| Compound | Space group | Functional | Remark | Result | measured |
|---|---|---|---|---|---|
| chalcopyrite MgSiN2 | No. 122 | PBEsol | - | lattice constant a 4.610 Å; lattice constant c 7.989 Å; density 3.145 g/cm³; mean distance to the nearest neighbour 1.840 Å | MgSiN2 (Pna21): density 3140 kg/m³ (ceramic, 300 K) |
| rock-salt LaAs | - | PET-OMat-S (machine-learned potential) | without LO-TO splitting | highest zone-center phonon 111 cm⁻¹ | - |